Calculated properties

Formula  Space group  Case  Theory  Theoretical Eg [eV]
SnGeSi2O8  Cmm2  -3% biaxial strain in the (001) plane  LAK  3.88
ordered In0.5Sc0.5N  P3m1  -  r²SCAN  1.83
Si1 Sn2  Imma  -0.5% uniaxial strain along [010]  r²SCAN  0.00
Al1 Cu1 Ir1  F-43m  -  r²SCAN  0.00